Calculated properties

Ti4Pb3BaO12 in #107 (temperature: 300, bands: hse06, carriers: holes, doping: 19) was studied in r²SCAN's bands fitted to HSE06's (with spin-orbit coupling), where its band gap of the bands used, in HSE06 with spin-orbit coupling equals 3.18 eV.
Within r²SCAN's bands fitted to HSE06's (with spin-orbit coupling), GaLaH6 in #148 (temperature: 300, bands: hse06, carriers: holes, doping: 19) is found to have a band gap of the bands used, in HSE06 with spin-orbit coupling of 2.37 eV.
Within r²SCAN's bands fitted to HSE06's (with spin-orbit coupling), Ge2BiP3 in #62 (temperature: 300, bands: hse06, carriers: holes, doping: 19) is found to have a band gap of the bands used, in HSE06 with spin-orbit coupling of 1.57 eV.
Within r²SCAN's bands fitted to HSE06's (with spin-orbit coupling), delafossite ScCuO2 in #166 (temperature: 300, bands: hse06, carriers: holes, doping: 19) is found to have a band gap of the bands used, in HSE06 with spin-orbit coupling of 3.62 eV.
Bi2SeS2 in #166 (temperature: 300, bands: hse06, carriers: electrons, doping: 19) was studied in r²SCAN's bands fitted to HSE06's (with spin-orbit coupling), where its band gap of the bands used, in HSE06 with spin-orbit coupling equals 0.68 eV.
Within r²SCAN's bands fitted to HSE06's (with spin-orbit coupling), Be2CuBS4 in #7 (temperature: 300, bands: hse06, carriers: holes, doping: 19) is found to have a band gap of the bands used, in HSE06 with spin-orbit coupling of 3.37 eV.
Within r²SCAN's bands fitted to HSE06's (with spin-orbit coupling), orthorhombic SiP2 in Pnma (temperature: 300, bands: hse06, carriers: holes, doping: 19) is found to have a band gap of the bands used, in HSE06 with spin-orbit coupling of 2.10 eV.
Within r²SCAN's bands fitted to HSE06's (with spin-orbit coupling), ZnICl in #137 (temperature: 300, bands: hse06, carriers: holes, doping: 19) is found to have a band gap of the bands used, in HSE06 with spin-orbit coupling of 3.65 eV.
Ga2Zn3Se6 in #146 was studied in r²SCAN's bands fitted to HSE06's (with spin-orbit coupling), where its band gap of the bands used, in HSE06 with spin-orbit coupling equals 2.13 eV.
Within r²SCAN's bands fitted to HSE06's (with spin-orbit coupling), GeP2 in #55 (temperature: 300, bands: hse06, carriers: holes, doping: 19) is found to have a band gap of the bands used, in HSE06 with spin-orbit coupling of 1.77 eV.
Within r²SCAN's bands fitted to HSE06's (with spin-orbit coupling), Ga9As7S2Cl2 in #44 (temperature: 300, bands: hse06, carriers: electrons, doping: 19) is found to have a band gap of the bands used, in HSE06 with spin-orbit coupling of 1.44 eV.
Be2GeO4 in #122 (temperature: 300, bands: hse06, carriers: electrons, doping: 19) was studied in r²SCAN's bands fitted to HSE06's (with spin-orbit coupling), where its band gap of the bands used, in HSE06 with spin-orbit coupling equals 6.01 eV.
Within r²SCAN's bands fitted to HSE06's (with spin-orbit coupling), BaP8 in #2 is found to have a band gap of the bands used, in HSE06 with spin-orbit coupling of 1.44 eV.
Within r²SCAN's bands fitted to HSE06's (with spin-orbit coupling), calcite-type InBO3 (temperature: 300, bands: hse06, carriers: holes, doping: 19) is found to have a band gap of the bands used, in HSE06 with spin-orbit coupling of 4.70 eV.
Within r²SCAN's bands fitted to HSE06's (with spin-orbit coupling), MgBi2I2 in #166 (temperature: 300, bands: hse06, carriers: holes, doping: 19) is found to have a band gap of the bands used, in HSE06 with spin-orbit coupling of 0.45 eV.
Within r²SCAN's bands fitted to HSE06's (with spin-orbit coupling), CuSiPS in #29 (temperature: 300, bands: hse06, carriers: holes, doping: 19) is found to have a band gap of the bands used, in HSE06 with spin-orbit coupling of 1.86 eV.
Within r²SCAN's bands fitted to HSE06's (with spin-orbit coupling), NbKS2 in #194 (temperature: 300, bands: hse06, carriers: holes, doping: 19) is found to have a band gap of the bands used, in HSE06 with spin-orbit coupling of 1.38 eV.
YHTe in P-6m2 (temperature: 300, bands: hse06, carriers: electrons, doping: 19) was studied in r²SCAN's bands fitted to HSE06's (with spin-orbit coupling), where its band gap of the bands used, in HSE06 with spin-orbit coupling equals 2.11 eV.
Within r²SCAN's bands fitted to HSE06's (with spin-orbit coupling), LuAgTe2 in P3m1 (temperature: 300, bands: hse06, carriers: electrons, doping: 19) is found to have a band gap of the bands used, in HSE06 with spin-orbit coupling of 1.46 eV.
Within r²SCAN's bands fitted to HSE06's (with spin-orbit coupling), ordered Cd0.75Zn0.25Te in #121 (temperature: 300, bands: hse06, carriers: electrons, doping: 19) is found to have a band gap of the bands used, in HSE06 with spin-orbit coupling of 1.43 eV.
Within r²SCAN's bands fitted to HSE06's (with spin-orbit coupling), GaCuSeS in #24 is found to have a band gap of the bands used, in HSE06 with spin-orbit coupling of 1.72 eV.
AlZn2CuS4 in #121 (temperature: 300, bands: hse06, carriers: holes, doping: 19) was studied in r²SCAN's bands fitted to HSE06's (with spin-orbit coupling), where its band gap of the bands used, in HSE06 with spin-orbit coupling equals 3.01 eV.
Within r²SCAN's bands fitted to HSE06's (with spin-orbit coupling), TaTiInO6 in #14 is found to have a band gap of the bands used, in HSE06 with spin-orbit coupling of 5.03 eV.
PdGeS3 in #51 (temperature: 300, bands: hse06, carriers: holes, doping: 19) was studied in r²SCAN's bands fitted to HSE06's (with spin-orbit coupling), where its band gap of the bands used, in HSE06 with spin-orbit coupling equals 2.46 eV.